Calculated properties

At the PBEsol level, the (10-10) facet of hexagonal ScZrIn (P63/mmc, no. 194) (4.3 Å thick film) (remark: doubtful: the cells may differ in a second way, such as a distortion that only some of them made, so their differences needn't come from the stated change) shows an electronic DOS in a window of about ±0.2 eV centered on the Fermi energy of 1.683 states/eV per atom.
At the r2SCAN level, hexagonal MgLaAg2 (P63/mmc, no. 194) shows an electronic DOS in a window of about ±0.2 eV centered on the Fermi energy of 0.828 states/eV per atom.
At the PBEsol level, the (001) facet of orthorhombic Ti2ZnN (Cmcm, no. 63) (4.1 Å thick film) shows an electronic DOS in a window of about ±0.2 eV centered on the Fermi energy of 0.756 states/eV per atom.
At the LDA level, the (11-20) surface of SrPdP (P-6m2) (8.2 Å film) shows an electronic DOS in a window of about ±0.2 eV centered on the Fermi energy of 0.735 states/eV per atom.
According to HSE12, orthorhombic Ag5Cu4 (Fmm2, no. 42) has an electronic DOS in a window of about ±0.2 eV centered on the Fermi energy of 0.200 states/eV per atom.
At the HISS level, monoclinic AgInSn3 (C2/m, no. 12) shows an electronic DOS in a window of about ±0.2 eV centered on the Fermi energy of 0.397 states/eV per atom.
At the PBEsol level, the (10-10) surface of Sc4AgZn2Al (R-3m) (5.5 Å film) shows an electronic DOS in a window of about ±0.2 eV centered on the Fermi energy of 1.032 states/eV per atom.
At the LDA+SOC level, the (001) facet of tetragonal VO (P4/nmm, no. 129) (17.9 Å thick film) shows an electronic DOS in a window of about ±0.2 eV centered on the Fermi energy of 0.797 states/eV per atom.